Calculated properties

* free pair of neutral zirconium and bismuth atoms, lowest electronic state found, head-on collision, by centre-of-mass energy: scalar-relativistic CCSD(T) (remark: not checked against measurements) closest-approach distance at 1000 eV 0.745 Å, closest-approach distance at 3000 eV 0.541 Å
* free pair of neutral silver and antimony atoms, lowest electronic state found, head-on collision, by centre-of-mass energy: scalar-relativistic CCSD(T) (remark: not checked against measurements) closest-approach distance at 1000 eV 0.720 Å
* free pair of neutral copper and indium atoms, lowest electronic state found, head-on collision, by centre-of-mass energy: scalar-relativistic ωB97M-V (remark: not checked against measurements) closest-approach distance at 1000 eV 0.621 Å, closest-approach distance at 3000 eV 0.4495 Å
* free pair of neutral sodium and iron atoms, lowest electronic state found, head-on collision, by centre-of-mass energy: scalar-relativistic ωB97M-V (remark: not checked against measurements) closest-approach distance at 1 eV 1.927 Å, closest-approach distance at 3 eV 1.681 Å, closest-approach distance at 10 eV 1.383 Å, closest-approach distance at 30 eV 1.121 Å, closest-approach distance at 100 eV 0.856 Å, closest-approach distance at 300 eV 0.615 Å
* free pair of neutral ruthenium and xenon atoms, lowest electronic state found, head-on collision, by centre-of-mass energy: scalar-relativistic CCSD(T) (remark: not checked against measurements; less sure, as one determinant describes the pair poorly) closest-approach distance at 1000 eV 0.718 Å
* free pair of neutral calcium and bromine atoms, lowest electronic state found, head-on collision, by centre-of-mass energy: scalar-relativistic MP2 (remark: not checked against measurements) closest-approach distance at 1000 eV 0.540 Å
* free pair of neutral oxygen and zinc atoms, lowest electronic state found, head-on collision, by centre-of-mass energy: scalar-relativistic Hartree-Fock (remark: not checked against measurements) closest-approach distance at 1 eV 1.547 Å, closest-approach distance at 3 eV 1.428 Å, closest-approach distance at 10 eV 1.228 Å, closest-approach distance at 30 eV 1.020 Å, closest-approach distance at 100 eV 0.774 Å, closest-approach distance at 300 eV 0.569 Å
* free pair of neutral silicon and osmium atoms, lowest electronic state found, head-on collision, by centre-of-mass energy: scalar-relativistic ωB97M-V (remark: not checked against measurements) closest-approach distance at 1000 eV 0.567 Å, closest-approach distance at 3000 eV 0.3977 Å
* free pair of neutral cobalt and niobium atoms, lowest electronic state found, head-on collision, by centre-of-mass energy: scalar-relativistic PBE0 (remark: not checked against measurements) closest-approach distance at 1000 eV 0.597 Å, closest-approach distance at 3000 eV 0.4171 Å
* free pair of neutral germanium and bismuth atoms, lowest electronic state found, head-on collision, by centre-of-mass energy: scalar-relativistic ωB97M-V (remark: not checked against measurements) closest-approach distance at 300 eV 0.941 Å, closest-approach distance at 1000 eV 0.697 Å, closest-approach distance at 3000 eV 0.510 Å
* free pair of neutral fluorine and copper atoms, lowest electronic state found, head-on collision, by centre-of-mass energy: scalar-relativistic PBE0 (remark: not checked against measurements) closest-approach distance at 1 eV 1.310 Å, closest-approach distance at 3 eV 1.262 Å, closest-approach distance at 10 eV 1.153 Å, closest-approach distance at 30 eV 0.998 Å, closest-approach distance at 100 eV 0.782 Å, closest-approach distance at 300 eV 0.579 Å
* an isolated pair of neutral P and Cl atoms, lowest electronic state found, head-on collision, by centre-of-mass energy: scalar-relativistic CCSD(T) (remark: not checked against measurements) closest-approach distance at 1 eV 1.567 Å, closest-approach distance at 3 eV 1.504 Å, closest-approach distance at 10 eV 1.369 Å, closest-approach distance at 30 eV 1.184 Å, closest-approach distance at 100 eV 0.926 Å, closest-approach distance at 300 eV 0.651 Å
* free pair of neutral scandium and lutetium atoms, lowest electronic state found, head-on collision, by centre-of-mass energy: scalar-relativistic LDA (remark: not checked against measurements) closest-approach distance at 1000 eV 0.605 Å, closest-approach distance at 3000 eV 0.4338 Å
* free pair of neutral carbon and lutetium atoms, lowest electronic state found, head-on collision, by centre-of-mass energy: scalar-relativistic MP2 (remark: not checked against measurements; less sure, as one determinant describes the pair poorly) closest-approach distance at 3 eV 1.379 Å, closest-approach distance at 10 eV 1.228 Å
* free pair of neutral aluminum and technetium atoms, lowest electronic state found, head-on collision, by centre-of-mass energy: scalar-relativistic MP2 (remark: not checked against measurements) closest-approach distance at 3000 eV 0.3421 Å
* free pair of neutral boron and bromine atoms, lowest electronic state found, head-on collision, by centre-of-mass energy: scalar-relativistic CCSD(T) (remark: not checked against measurements) closest-approach distance at 1 eV 1.382 Å, closest-approach distance at 3 eV 1.329 Å, closest-approach distance at 10 eV 1.207 Å, closest-approach distance at 30 eV 1.031 Å, closest-approach distance at 100 eV 0.781 Å, closest-approach distance at 300 eV 0.552 Å